Task: estimate the PET-MAD-S 1.6 (machine-learned potential) result for Pd4Ti (110) (space group I4/m) (4.4 Å slab).
Answer: surface energy 1.93 J/m2

Q: What does DFT-HSE06 give for Rb4CsI5 (001) (space group Immm) (13.0 Å slab)?
A: The surface energy is 0.16 J/m2.

Q: What does DFT-HSE06 give for CuNi2Co (110) (space group P4/mmm) (7.0 Å slab) (remark: doubtful: it includes the strain energy of another functional's geometry)?
A: The surface energy is 1.46 J/m2.

Q: What does PET-OMat-S (machine-learned potential) give for Ni2CoMo (100) (space group I4/mmm) (3.5 Å slab)?
A: The surface energy is 2.53 J/m2.

Task: estimate the DFT-PBEsol result for Ga2Ni4Sr (101) (space group I4/mcm) (13.1 Å slab).
Answer: surface energy 1.40 J/m2

Q: What does DFT-PBEsol give for the (100) surface of BaZn2Al5 (space group Immm) (4.2 Å film)?
A: The surface energy is 0.84 J/m2.

Task: estimate the TM result for ScLuO3 (11-20) (space group P6_3/mmc) (3.5 Å slab) (remark: doubtful: it includes the strain energy of another functional's geometry).
Answer: surface energy 1.29 J/m2

Task: estimate the HISS result for NbScO4 (010) (space group C2/c) (5.2 Å slab) (remark: doubtful: it includes the strain energy of another functional's geometry).
Answer: surface energy 1.17 J/m2

Q: What does DFT-PBEsol give for the (110) surface of Heusler TiCo2Sn (space group Fm-3m) (6.4 Å film)?
A: The surface energy is 1.82 J/m2.

Q: What does WC give for IrCr (101) (space group P4/mmm) (4.3 Å slab) (remark: doubtful: it includes the strain energy of another functional's geometry)?
A: The surface energy is 2.55 J/m2.

Task: estimate the DFT-HSE06 result for AuTi2 (001) (space group I4/mmm) (22.3 Å slab) (remark: doubtful: it includes the strain energy of another functional's geometry).
Answer: surface energy 3.22 J/m2

Q: What does SevenNet-0 (machine-learned potential) give for Pt4Si (100) (space group P4/nmm) (5.9 Å slab)?
A: The surface energy is 1.68 J/m2.

Q: What does HSE03 give for AlSr (11-20) (space group R-3m) (8.9 Å slab) (remark: doubtful: it includes the strain energy of another functional's geometry)?
A: The surface energy is 0.71 J/m2.

Q: What does PET-OMAD-S (machine-learned potential) give for GaTi4GeN2 (11-20) (space group P-6m2) (7.5 Å slab)?
A: The surface energy is 2.21 J/m2.

Task: estimate the HSE03 result for MoW2 (101) (space group I4/mmm) (11.9 Å slab) (remark: doubtful: it includes the strain energy of another functional's geometry).
Answer: surface energy 4.02 J/m2

Task: estimate the DFT-r2SCAN result for Ni2Mo (001) (space group Cmcm) (6.2 Å slab).
Answer: surface energy 2.43 J/m2

Task: estimate the HISS+SOC result for the (0001) surface of Au2Ga2Sb (space group P63/mmc) (12.8 Å film) (remark: doubtful: it includes the strain energy of another functional's geometry).
Answer: surface energy 0.71 J/m2

Task: estimate the DFT-r2SCAN result for the (010) surface of BaIn (space group Cmcm) (6.2 Å film).
Answer: surface energy 0.37 J/m2

Task: estimate the DFT-r2SCAN result for rock-salt USb (001) (9.1 Å slab) (remark: doubtful: the cell isn't fully relaxed).
Answer: surface energy 0.81 J/m2

Task: estimate the SevenNet-l3i5 (machine-learned potential) result for the (111) surface of vacancy-ordered double perovskite K2TiCl6 (space group Fm-3m) (11.2 Å film).
Answer: surface energy 0.04 J/m2

Task: estimate the DFT (LDA) result for InCuAg2S4 (100) (space group I-4) (11.2 Å slab) (remark: doubtful: it includes the strain energy of another functional's geometry).
Answer: surface energy 0.57 J/m2

Task: estimate the DFT-r2SCAN result for NaCs3Te4 (010) (space group Immm) (9.7 Å slab).
Answer: surface energy 0.33 J/m2

Task: estimate the N12 result for AlGa3Ba (100) (space group I4mm) (6.8 Å slab) (remark: doubtful: it includes the strain energy of another functional's geometry).
Answer: surface energy 0.86 J/m2

Q: What does DFT-HSE06 give for NaO2Br (010) (space group P2_1/c) (5.7 Å slab)?
A: The surface energy is 0.12 J/m2.

Q: What does DFT-r2SCAN give for AlAu4 (100) (space group I4/m) (10.8 Å slab)?
A: The surface energy is 0.94 J/m2.

Q: What does DFT-HSE06 give for the (100) surface of Sr6InAl (space group I4/mmm) (5.7 Å film) (remark: doubtful: it includes the strain energy of another functional's geometry)?
A: The surface energy is 0.41 J/m2.

Task: estimate the revTPSS result for the (010) surface of Bi2S2Se (space group Immm) (13.8 Å film) (remark: doubtful: it includes the strain energy of another functional's geometry).
Answer: surface energy 0.20 J/m2

Task: estimate the DFT-HSE06 result for CuY3O6 (110) (space group P-1) (8.6 Å slab).
Answer: surface energy 1.13 J/m2

Q: What does DFT-r2SCAN give for Ge2SnTe4 (110) (space group C2/m) (3.9 Å slab)?
A: The surface energy is 0.23 J/m2.

Task: estimate the DFT-PBEsol result for CuPt5Co4 (101) (space group P4/mmm) (10.6 Å slab).
Answer: surface energy 2.40 J/m2

Q: What does DFT-PBEsol give for ZrGe3 (001) (space group Cmcm) (5.7 Å slab)?
A: The surface energy is 1.28 J/m2.

Task: estimate the DFT-PBEsol result for Al2CoRh (110) (space group Fm-3m) (12.3 Å slab).
Answer: surface energy 2.18 J/m2